DFT results

formula & symmetry & case & functional & remark & result \\
\hline
rhombohedral intermetallic Pd$_{2}$AgCuIn & R3m, No. 160 & neutral Ag-on-In antisite defect ($\mathrm{Ag_{In}}$), 35-atom cell, from the pure elements & HSE06 & doubtful: it includes the strain energy of another functional's geometry & formation energy -0.21 eV \\
tetragonal intermetallic Ti$_{4}$MoIr$_{5}$ & P4/mmm, No. 123 & (101) surface, 8.5 Å film & r2SCAN & - & work function 3.91 eV \\
monoclinic intermetallic Ti$_{4}$Mo$_{3}$ & C2/m, No. 12 & (100) surface, 9.5 Å film & LDA & - & density of states within about 0.2 eV of the Fermi level 1.314 states/eV per atom \\
hexagonal gadolinium antimonide Gd$_{5}$Sb$_{3}$ & P6$_{3}$/mcm, No. 193 & neutral H in an interstitial position ($\mathrm{H_{i}}$), 32-atom cell, Gd-rich & PBEsol & - & formation energy -0.81 eV \\
cubic intermetallic V$_{6}$PtIn & Pm$\bar{3}$, No. 200 & neutral In-site vacancy ($\mathrm{v_{In}}$), 32-atom cell & r2SCAN & - & mean outward shift of the defect site's first shell of neighbours -0.124 Å; largest shift of a host atom 0.124 Å \\
tetragonal intermetallic Ir$_{3}$Zn & I4/mmm, No. 139 & (100) surface, 9.6 Å film & HSE06 & doubtful: it includes the strain energy of another functional's geometry & surface energy 2.79 J/m2 \\
tetragonal barium gadolinium palladium oxide BaGd$_{2}$PdO$_{5}$ & P4/mbm, No. 127 & (101) surface, 6.5 Å film & PBEsol & - & electron affinity 3.20 eV \\
ThSb (thorium monoantimonide) & - & thin (110)-oriented layer, about 11 Å thick, with Ce for the outermost Th & r2SCAN & doubtful & work function 3.59 eV \\
monoclinic AlSCl & P2$_{1}$/m, No. 11 & neutral Al-site vacancy ($\mathrm{V_{Al}}$), 48-atom cell & HSE06+D3 & doubtful & calculated widest gap near the Fermi level 2.111 eV \\
monoclinic MoS$_{2}$Cl$_{3}$ & P2$_{1}$/c, No. 14 & neutral Cl-site vacancy ($\mathrm{V_{Cl}}$) (site 2 of 3), 24-atom cell & optB88-vdW & - & net spin moment of the cell 1 μB; largest spin moment on one atom 0.844 μB \\
tetragonal magnesium copper tin selenide MgCu$_{2}$SnSe$_{4}$ & P$\bar{4}$2m, No. 111 & I substituting for Se ($\mathrm{I_{Se}}$), 12.5% I & r2SCAN & - & density of states within about 0.4 eV of the Fermi level 0.182 states/eV per atom \\
NbFeS5 & P21/m & - & rVV10 & - & density of states within about 0.4 eV of the Fermi level 0.442 states/eV per atom; shear modulus (Hill average) 15.59 GPa; Young's modulus (Hill average) 41.78 GPa; Poisson's ratio (Hill average) 0.340 \\
monoclinic cesium tin mercury telluride Cs$_{2}$SnHg$_{2}$Te$_{4}$ & C2/m, No. 12 & (010) surface, 9.4 Å film & sX-LDA & - & calculated band gap 1.12 eV \\
AgCd2GaSe4 & Cm & (010) surface, 4.2 Å film & r²SCAN+D4 & doubtful: it includes the strain energy of another functional's geometry & surface energy 0.33 J/m2 \\
trigonal cadmium mercury zinc sulfide Cd$_{3}$Hg$_{2}$ZnS$_{6}$ & P3m1, No. 156 & neutral Hg-site vacancy ($\mathrm{V_{Hg}}$) (site 2 of 2), 48-atom cell, from the pure elements & r²SCAN-L & doubtful: it includes the strain energy of another functional's geometry & formation energy 2.15 eV \\
tetragonal lanthanum nickel silicide LaNi$_{2}$Si$_{2}$ & P4/nmm, No. 129 & - & r2SCAN & - & density of states within about 0.4 eV of the Fermi level 0.599 states/eV per atom \\